{"formula": "O vacancy with 2 added H near the a-SiO2/a-InGaZnO4 interface (model 2)", "case": "within non-crystalline SiO2, 0.5 Å from interface no. 2", "xc": "HSE06", "remark": "one site in one model; includes a wider rearrangement of the stack; the passivant doesn't stay bonded at the defect; binding against interstitial H probably comes from the glass's unlike sites, not an attraction; not checked against measurements", "EB (bound if positive) relative to 2 separate interstitial H atoms at 5.0 Å in a-SiO2, for EF = E_midgap(a-InGaZnO4) [eV]": 0.91}